DFT results

a 5-atom Au cluster on monolayer 1T-HfS2, lowest heaped or upright form | r2SCAN+rVV10 | min. d(Au–Au), intracluster: 2.61 Å | closest contact with a surface S atom: 2.31 Å | Q_Bader of the cluster: 0.25 e | Hirshfeld net spin population N↑ − N↓ of the cluster: 0.0 μ_B | metal–support adhesion energy of the whole cluster, with the free cluster held in its adsorbed shape (positive if bound): 3.02 eV
cluster of 2 Au atoms on the clean W termination of WC(0001), most stable of the structures adsorbed flat | r2SCAN+rVV10 | min. d(Au–Au), intracluster: 2.91 Å | closest contact with a surface W atom: 2.68 Å | Q_Bader of the cluster: -1.05 e | Hirshfeld net spin population N↑ − N↓ of the cluster: 0.0 μ_B | metal–support adhesion energy of the whole cluster, with the free cluster held in its adsorbed shape (positive if bound): 6.41 eV